Calculated properties

Q: What does r2SCAN meta-GGA give for an O atom (bonded to 4 In; 3.50 Å from the defect) at an O vacancy (charge +2; the missing O was bonded to 3 In and 1 Zn; nearest metals In at 2.0 Å, Zn at 2.2 Å, In at 2.2 Å, In at 2.9 Å and Zn at 3.1 Å) in amorphous oxide with a metal composition of In:Ga:Zn = 10:1:1 (remark: such values missed their lab check; a learned potential made the glass; includes a lasting rearrangement of the glass)?
A: The ¹⁷O quadrupolar coupling constant C_Q is 1.92 MHz and the electric field gradient asymmetry parameter is 0.45.

Q: What does r2SCAN meta-GGA give for an O atom (bonded to 3 Ga; 3.22 Å from the defect) at an O vacancy (charge +2; the missing O was bonded to 1 In and 2 Ga; nearest metals Ga at 2.4 Å, Ga at 2.6 Å, In at 2.6 Å, In at 3.0 Å and Ga at 3.1 Å) in amorphous In-Ga mixed oxide with a molar In-to-Ga ratio of 1:5 (remark: such values missed their lab check; a learned potential made the glass; includes a lasting rearrangement of the glass)?
A: The ¹⁷O quadrupolar coupling constant C_Q is 5.49 MHz and the electric field gradient asymmetry parameter is 0.22.

Task: estimate the HSE06 on r2SCAN geometries result for an O atom (bonded to 3 Ga and 1 Zn; 3.19 Å from the defect) at interstitial H (charge -1; as a hydroxyl; nearest metals Zn at 2.5 Å, Ga at 2.5 Å, Zn at 2.6 Å, Ga at 2.8 Å and Ga at 3.0 Å) in amorphous Ga-Zn mixed oxide with a molar Ga-to-Zn ratio of 5:1 (remark: such values missed their lab check; a learned potential made the glass; metals trap two of the electrons).
Answer: ¹⁷O quadrupolar coupling constant C_Q -2.76 MHz

Q: What does HSE06 on r2SCAN geometries give for an O atom (bonded to 1 In and 2 Ga; 3.52 Å from the defect) at interstitial H (charge -1; as H on metal; nearest metals Ga at 1.5 Å, Ga at 2.5 Å, Ga at 3.0 Å, Ga at 3.1 Å and Ga at 3.3 Å) in amorphous In-Ga mixed oxide with a molar In-to-Ga ratio of 1:2 (remark: such values missed their lab check; a learned potential made the glass; usually not the lowest form at this charge)?
A: The ¹⁷O quadrupolar coupling constant C_Q is 6.50 MHz.

Q: What does LAK on r2SCAN geometries give for an O atom (bonded to 1 Ga and 2 Zn at 1.88 to 1.96 Å) in amorphous Ga-Zn mixed oxide with a molar Ga-to-Zn ratio of 1:1 (defect-free, melt-quenched sample 4) (remark: such values missed their lab check; a learned potential made the glass)?
A: The ¹⁷O quadrupolar coupling constant C_Q is 4.19 MHz.

Task: estimate the r2SCAN with semicore states result for an O atom (bonded to 1 In and 2 Ga at 1.83 to 2.24 Å) in amorphous oxide with a metal composition of In:Ga:Zn = 1:2:1 (defect-free, melt-quenched sample 8) (remark: such values missed their lab check; a learned potential made the glass).
Answer: ¹⁷O quadrupolar coupling constant C_Q 5.42 MHz

Task: estimate the HSE06 on r2SCAN geometries result for an O atom (of a hydroxyl; neighbours Ga at 1.92 Å (which has 4 O), Ga at 1.98 Å (4 O); H at 0.977 Å; 0.98 Å from the defect) at interstitial H (charge +1; as a hydroxyl; nearest metals Ga at 2.4 Å, Ga at 2.5 Å, Ga at 2.5 Å, Ga at 2.6 Å and In at 3.2 Å) in amorphous In-Ga mixed oxide with a molar In-to-Ga ratio of 1:1 (remark: such values missed their lab check; a learned potential made the glass).
Answer: ¹⁷O quadrupolar coupling constant C_Q 6.29 MHz and electric field gradient asymmetry parameter 0.71

Task: estimate the HSE06 on r2SCAN geometries result for an O atom (bonded to 4 In; 2.63 Å from the defect) at an O vacancy (charge 0; the missing O was bonded to 4 In; nearest metals In at 1.7 Å, In at 2.1 Å, In at 2.1 Å, In at 2.3 Å and Ga at 3.3 Å) in amorphous oxide with a metal composition of In:Ga:Zn = 3:2:1 (remark: such values missed their lab check; a learned potential made the glass).
Answer: ¹⁷O quadrupolar coupling constant C_Q 2.69 MHz

Task: estimate the LAK on r2SCAN geometries result for an O atom (bonded to 1 In and 2 Ga; 3.28 Å from the defect) at interstitial H (charge -1; as H on metal; nearest metals In at 1.9 Å, In at 2.3 Å, Ga at 3.0 Å, Ga at 3.1 Å and In at 3.2 Å) in amorphous In-Ga mixed oxide with a molar In-to-Ga ratio of 2:1 (remark: such values missed their lab check; a learned potential made the glass; usually not the lowest form at this charge).
Answer: ¹⁷O quadrupolar coupling constant C_Q 5.63 MHz

Q: What does HSE06 on r2SCAN geometries give for an O atom (bonded to 2 Ga and 1 Zn; 2.16 Å from the defect) at interstitial H (charge -1; as a hydroxyl; nearest metals Ga at 2.5 Å, Ga at 2.7 Å, In at 2.7 Å, In at 2.7 Å and Zn at 2.8 Å) in amorphous oxide with a metal composition of In:Ga:Zn = 1:4:1 (remark: such values missed their lab check; a learned potential made the glass; metals trap two of the electrons, and in HSE06 such forms are almost never as stable as charge +1; includes a lasting rearrangement of the glass)?
A: The ¹⁷O quadrupolar coupling constant C_Q is 5.41 MHz.

Q: What does LAK on r2SCAN geometries give for an O atom (bonded to 4 Zn at 1.92 to 2.13 Å) in amorphous In-Ga-Zn oxide (In:Ga:Zn = 1:1:4) (defect-free, quenched sample 5) (remark: such values missed their lab check; a learned potential made the glass)?
A: The ¹⁷O quadrupolar coupling constant C_Q is 2.07 MHz.

Q: What does r2SCAN meta-GGA give for an O atom (bonded to 1 In and 2 Zn; 3.43 Å from the defect) at interstitial H (charge -1; as a hydroxyl; nearest metals Zn at 2.5 Å, Zn at 2.7 Å, In at 2.7 Å, In at 3.0 Å and In at 3.0 Å) in amorphous In-Zn mixed oxide with a molar In-to-Zn ratio of 2:1 (remark: such values missed their lab check; a learned potential made the glass; the structure isn't a minimum in HSE06; it may ionize in a larger cell; metals trap two of the electrons, and in HSE06 such forms are almost never as stable as charge +1; includes a lasting rearrangement of the glass)?
A: The ¹⁷O quadrupolar coupling constant C_Q is -1.85 MHz and the electric field gradient asymmetry parameter is 0.24.